Calculated properties

CuY2Se (R-3m, #166) (temperature: 300) was studied in Boltzmann equation in r2SCAN+rVV10 (remark: without scattering by electrons or spins; metallic, and in good metals electrons carry most of the heat; the lattice part leaves out scattering by electrons, so may be too high), where its mean lattice thermal conductivity in r2SCAN with dispersion forces at 300 K equals 5.49 W/(m K), its lattice thermal conductivity in its worst direction at 300 K by the Boltzmann equation in r2SCAN equals 5.11 W/(m K) and its ratio of the best direction's lattice thermal conductivity to the worst's at 300 K by the Boltzmann equation in r2SCAN equals 1.22.
As2TeSe2 (C2/m, #12) was studied in HSE06 with spin-orbit coupling, where its inversion energy by HSE06 (negative if inverted) equals 1.26 eV, its band gap by HSE06 with spin-orbit coupling equals 0.74 eV and its topological band gap by HSE06 equals 0.00 eV.
Within r2SCAN+U, Ba3Mn2O8 (R-3m) is found to have a free path beyond which half of the heat is carried at 300 K by the Boltzmann equation in r2SCAN+U of 2.4 nm and a share of the heat-carrying phonons' scattering that is by four-phonon collisions at 300 K by the Boltzmann equation in r2SCAN+U of 34.8 %.
Within DFT-r2SCAN, a Fe4GdB(21-30) slab (P6/mmm, #191) is found to have a surface energy of 2.22 J/m².